hexagonal HfNi<sub>2</sub>Sb [P6<sub>3</sub>/mmc]; DFT (PBE); lattice constant a: 4.217 Å; lattice constant c: 8.268 Å; density: 10.89 g/cm³; mean distance to the nearest neighbour: 2.591 Å; shortest distance from Hf to its first shell of neighbours: 2.743 Å; longest distance from Hf to its first shell of neighbours: 3.194 Å